compound, space group, method, result
hafnium niobium carbide (Hf4NbC5), I4/m, DFT (r2SCAN), shear modulus G 205 GPa; Young modulus 487 GPa; Poisson's ratio (μ) 0.19; ρ 11.8 g/cm³; bulk modulus B 260 GPa; elastic anisotropy index Aᵁ 0.01
NaSeH, R3m, DFT (r2SCAN), ab-plane hole mass 0.95 m_e; hole effective mass along c 1.9 m_e